Computed values

Task: estimate the r²SCAN result for Hf4Nb4InGa (Cmmm).
Answer: mass per unit volume 10.77 g/cc, mean nearest-neighbour distance 2.914 angstrom, cell parameter a 4.832 angstrom, b-axis length 16.78 angstrom, c-axis lattice parameter 4.831 angstrom and Ga-site bond length averaged over the 8 nearest neighbours 2.979 angstrom

Task: estimate the r²SCAN result for Sc$_3$Te$_2$Se (P$\bar{3}$m1) (-4.5% [0001] uniaxial strain, lateral dimensions fixed).
Answer: lowest optical-branch frequency at the BZ center (negative for an imaginary mode) 107.1 cm-1